compound  space group  case  method  remark  result
a-InGaZnO (In:Ga:Zn = 10:1:1)  -  In atom (with a share of the trapped electrons; neighbours O at 2.11, 2.14, 2.26 and 2.27 Å; nearest metal In at 3.11 Å; 1.75 Å from the defect) at an O vacancy with one H 3.1 Å away (charge -1; as H on metal; the missing O was bonded to 4 In; the metals nearest to the vacant site are In at 1.7 Å, In at 1.9 Å, In at 2.2 Å, In at 3.1 Å and In at 3.7 Å)  r²SCAN  such values missed their lab check, which had only other elements; a learned potential made the glass; it may ionize in a larger cell; metals trap two of the electrons, and in HSE06 such forms are almost never as stable as charge +1  quadrupole coupling C_Q of ¹¹⁵In 317 MHz; field-gradient asymmetry η 0.71
Ti2AlN  P63/mmc, no. 194  vacancy-mediated migration of gallium, Al-site substitutional–vacancy pair, vacancy also on the Al site  PBEsol on r2SCAN geometries  the same calculation in r2SCAN missed its lab check  activation energy of diffusion at a fixed vacancy concentration 0.70 eV
reactant complex of the gas-phase oxidative addition Ir(Me-amd)(CO) + SiH2Cl2 → IrH(Me-amd)(SiHCl2)(CO)  -  singlet; Me-amd: N,N'-dimethylacetamidinate  ωB97X-D3(BJ)  -  Si-H distance (bond that the reaction breaks) 1.47 Å; Si-H Mayer bond order (bond that the reaction breaks) 0.93; Ir-Si distance (bond that the reaction forms) 3.57 Å; Ir-Si Mayer bond order (bond that the reaction forms) 0.04; Ir-H distance (bond that the reaction forms) 3.07 Å; Ir-H Mayer bond order (bond that the reaction forms) 0.00
threefold-coordinated Ge atom with one dangling bond and three Ge neighbours, near the interface between GeO2 and Ge(001)  -  0.9 Å into the Ge from interface 1, total charge 0, reaction: Ge• + HCl → Ge-Cl + H  HSE06 + transition-state theory with a kT/h prefactor  one path at one site in one model; an end point may not be fully relaxed; may include a change elsewhere in the stack; not checked against measurements  log10 of the zero-point-corrected forward rate per second (at 125 °C) -4.5; log10 of the zero-point-corrected forward rate per second (at 400 °C) 2.9; log10 of the zero-point-corrected reverse rate per second (at 125 °C) 8.9; log10 of the zero-point-corrected reverse rate per second (at 400 °C) 10.8
wurtzite ZnO  P63mc  Mg on Zn's site next to Sn on Zn's site, charge +1, spin 1/2, about Cs symmetry, nucleus: O with 1 Sn at 2.03 Å and 3 Zn at 2.04 Å, 2.03 Å from the atom with the most spin  r2SCAN on HSE06 geometries  probably depends on the cell's size; in a test radical the isotropic part was over 25% off the all-electron value  isotropic ¹⁷O hyperfine coupling a -117 MHz; axial ¹⁷O hyperfine coupling b (A∥ = a + 2b) -7.95 MHz
rock-salt magnesium oxide  -  C_O defect, overall spin moment 1 μB when the defect charge is +5, 0 μB when it is +4  r²SCAN  it has rearranged away from the named sites; one charge is never the lowest (negative U); an unsure charge correction; one charge would lose its carrier to a band; from an extrapolated curve; such barriers missed their lab check, and real ones can be far lower  Marcus capture barrier (hole capture at charge +4) 0.93 eV
alpha-tin monoxide  -  F_O–N_O complex, charge 0, atom: Sn with 1 N at 2.16 Å, 2 O at 2.17 to 2.29 Å and 1 F at 2.44 Å, 2.2 Å from the defect  r2SCAN ΔSCF  such values missed their lab check, which had only other elements  core-level Sn 3d binding-energy shift (relative to the perfect crystal) -0.17 eV; initial-state part of the Sn 3d shift (relative to the perfect crystal) -0.06 eV; final-state (screening) part of the Sn 3d shift (relative to the perfect crystal) -0.11 eV
gas-phase ligand exchange SiH3N(CH3)2 + Si(CH3)3(N(CH3)2) → SiH2(N(CH3)2)2 + SiH(CH3)3  -  -  transition-state theory with Eckart tunneling on PW6B95-D3(BJ)//ωB97X-D3(BJ)  not checked against measurements; part of the path wasn't followed, so the barrier may be higher  log10 of the rate constant in cm³ molecule⁻¹ s⁻¹ (100 °C, high-pressure limit) -31.4; log10 of the rate constant in cm³ molecule⁻¹ s⁻¹ (200 °C, high-pressure limit) -28.4; log10 of the rate constant in cm³ molecule⁻¹ s⁻¹ (300 °C, high-pressure limit) -26.5; log10 of the rate constant in cm³ molecule⁻¹ s⁻¹ (400 °C, high-pressure limit) -25.0
OH-terminated α-cristobalite SiO2(101) with 4.9 single Si-OH groups per nm²  -  band of the Si-O stretch of O bonded to Si and Y (the higher in wavenumber of 2 such; one mode per cell) at the reacting site after the step Y-O-H* + HfCl4 → Y-O-HfCl3* + HCl (earlier: YCp3 binds at O-H and loses Cp as CpH, then H2O replaces the grafted group's Cp with OH, releasing CpH (twice)), slab model with a cell area of 1.6 nm²  rev-vdW-DF2  one OH had gained or lost an atom beforehand, which the equation doesn't show; the product may have lower forms  mean length of the stretching bonds 1.595 Å
interstitial O near the interface of orthorhombic Hf0.5Zr0.5O2(100) on amorphous SiO2  -  0.5 Å into the amorphous SiO2 from interface 2, bonded to 1 O + 1 Zr at charge 0, bonded to 1 Hf + 1 Si + 1 Zr at charge -2  HISS  one site in one model; the defect moves or rebonds away from this site; the same calculation in HSE06 missed its lab check  effective correlation energy U (charge -1) 0.08 eV
(111)-oriented Ge slab with each top Ge atom singly terminated by Cl  -  recoil ejection of GeCl from the surface, center-of-mass impulse on GeCl along the outward normal, with its Ge atom 2.16 Å below the highest atom and 3 Ge-Ge bonds to the substrate, cell area 1.25 nm², T = 0 K  r2SCAN molecular dynamics  this method missed its lab check on differences between elements' cohesive energies; the threshold for a recoil of one of its atoms alone could be quite different  threshold recoil energy 5.78 eV; ratio of the threshold recoil energy to the frozen-atom removal energy 1.22
one-layer MoS2  -  etch step O3(g) → O (on 1 S) + O2 (near the surface, with no covalent bond to it) (O3 breaking its O-O bond), in-plane supercell area: 1.40 nm2  r2SCAN+rVV10  not checked against measurements  adsorption energy before reaction (negative if bound) -0.26 eV
O-deficient, Ag-doped monoclinic Hf0.5Zr0.5O2 (P21/c), 6.25% of cation sites holding Ag and 4.69% of O sites empty for charge neutrality  -  unstressed, disorder represented by a single Hf15Zr15Ag2O61 quasirandom cell  r2SCAN+rVV10  not checked against measurements  energy relative to the polar Pca21 phase -29.2 meV per formula unit
a-Ga2O3  -  Ga atom (bonded to 5 O at 1.82 to 2.15 Å), sample 6, generated by quenching, no defect introduced  HSE06 on r2SCAN geometries  such values missed their lab check; a learned potential made the glass  quadrupole coupling C_Q of ⁷¹Ga -22.2 MHz
one In atom on free-standing pristine monolayer MoS2 in the 1H phase, under 4% biaxial tension  -  adsorbed state, relaxed  r2SCAN+rVV10  -  Bader charge of In 0.74 e; shortest In-S distance 2.89 Å
a-InGaZnO (In:Ga:Zn = 2:1:3)  -  Ga atom (bonded to 5 O at 1.90 to 2.14 Å), sample 7, generated by quenching, no defect introduced  HSE06 on r2SCAN geometries  such values missed their lab check; a learned potential made the glass  quadrupole coupling C_Q of ⁷¹Ga 20.3 MHz